Simulation summary

bare W(110) vs. amorphous Si$_{3}$N$_{4}$ (4.3 nm⁻² NH$_{2}$, 4.3 nm⁻² NH), initial uptake of Mo(CO)6 after the inhibitor 3-hexyne (100 Pa; a layer with a one-molecule gap in each cell wherever it stays), precursor partial pressure 10 Pa / transition-state theory on optB88-vdW//r²SCAN+rVV10 (no better than guessing on published processes) (remark: r2SCAN+rVV10 missed its lab check on sticking probabilities; first steps on ideal surfaces, not a film's selectivity; one patch of a glass that a learned potential made; the slab has a lower form; this approach missed its lab check on selectivity; uptake on W(110) may be too high) / decadic logarithm of the uptake rate ratio r(W(110))/r(Si$_{3}$N$_{4}$) at 150 °C: 10.4 / decadic logarithm of the uptake rate ratio r(W(110))/r(Si$_{3}$N$_{4}$) at 250 °C: 9.2 / decadic logarithm of the uptake rate ratio r(W(110))/r(Si$_{3}$N$_{4}$) at 350 °C: 8.4